DFT results

- the gas-phase dissociative electron attachment e⁻ + RuI(CO) → Ru(CO)⁻ + I: B2GP-PLYP-D3(BJ)//ωB97X-D3(BJ) (remark: not checked against measurements; includes a large, rough spin-orbit shift; a ground state's spin is unsure; spin-contaminated) thermochemical onset at 0 K 1.32 eV
- gas-phase dissociative electron attachment e⁻ + LaCl3(NCMe) → LaCl2(NCMe)⁻ + Cl, NCMe: acetonitrile: r2SCAN-D4//ωB97X-D3(BJ) (remark: not checked against measurements) thermochemical onset at 0 K 3.13 eV
- electron-impact dissociative attachment of RuO₂F₂ gas forming RuO₂F and F⁻: ωB97M-V//ωB97X-D3(BJ) (remark: not checked against measurements) thermochemical onset at 0 K -0.28 eV
- gas-phase electron-impact dissociative ionization GeH₂F + e⁻ → GeH₂⁺ (weakly bound complex) + F + 2e⁻: ωB97M-V//ωB97X-D3(BJ) (remark: not checked against measurements) thermochemical onset at 0 K 12.88 eV
- OH⁻ formation from gaseous NH₂OH by electron-induced ion-pair dissociation, leaving NH₂⁺, parent molecule: hydroxylamine: ωB97M-V//ωB97X-D3(BJ) (remark: not checked against measurements) thermochemical onset at 0 K 12.08 eV
- the gas-phase ion-pair formation e⁻ + AlF3(C2H4) → AlF2(C2H4)⁺ + F⁻ + e⁻: r2SCAN-D4//ωB97X-D3(BJ) (remark: not checked against measurements) thermochemical onset at 0 K 10.35 eV
- gas-phase EI fragmentation GaCl₂I + e⁻ → [GaClI]⁺ + Cl + 2e⁻: CCSD(T)//ωB97X-D3(BJ) (remark: not checked against measurements) thermochemical onset at 0 K 11.75 eV
- gas-phase dissociative electron attachment e⁻ + Sn(NEtMe) → Sn + NEtMe⁻: ωB97M-V//ωB97X-D3(BJ) (remark: not checked against measurements; an atom's spin-orbit lowering may be too small) thermochemical onset at 0 K 1.86 eV
- the gas-phase ion-pair formation e⁻ + RhCp(CO)(N2) → RhCp(N2)⁻ + CO⁺ + e⁻: ωB97M-V//ωB97X-D3(BJ) (remark: not checked against measurements) thermochemical onset at 0 K 15.17 eV
- gas-phase dissociative ionization e⁻ + As(OMe) → As⁺ + OCH3 + 2 e⁻: ωB97M-V//ωB97X-D3(BJ) (remark: not checked against measurements; an atom's spin-orbit lowering may be too small) thermochemical onset at 0 K 12.29 eV
- the gas-phase dissociative ionization e⁻ + NiCl2(NHMe2) → NiCl(NHMe2)⁺ + Cl + 2 e⁻: PBE0-D3(BJ)//ωB97X-D3(BJ) (remark: not checked against measurements) thermochemical onset at 0 K 10.91 eV
- gas-phase ion-pair formation e⁻ + SbH2Ph → SbHPh⁺ + H⁻ + e⁻: ωB97M-V//ωB97X-D3(BJ) (remark: not checked against measurements) thermochemical onset at 0 K 9.39 eV
- MnI(CO)₂⁻ + CO channel of dissociative attachment to MnI(CO)₃ in the gas phase: ωB97M-V//ωB97X-D3(BJ) (remark: not checked against measurements; the double hybrid and the other functionals disagree; a ground state's spin is unsure; spin-contaminated) thermochemical onset at 0 K -1.18 eV
- gas-phase DI process e⁻ + GeF(OH)₃ → 2e⁻ + GeF(OH)₂⁺ + OH: r2SCAN-D4//ωB97X-D3(BJ) (remark: not checked against measurements) thermochemical onset at 0 K 12.74 eV
- the gas-phase dissociative ionization e⁻ + HfCl(OMe)2 → HfCl(OMe) + OCH3⁺ (rearranged) + 2 e⁻: PBE0-D3(BJ)//ωB97X-D3(BJ) (remark: not checked against measurements; the spin-orbit correction may lower a closed shell slightly too much) thermochemical onset at 0 K 12.43 eV
- gas-phase dissociative ionization e⁻ + GeCl2(OMe2) → GeCl(OMe2) + Cl⁺ + 2 e⁻: PBE0-D3(BJ)//ωB97X-D3(BJ) (remark: not checked against measurements) thermochemical onset at 0 K 17.08 eV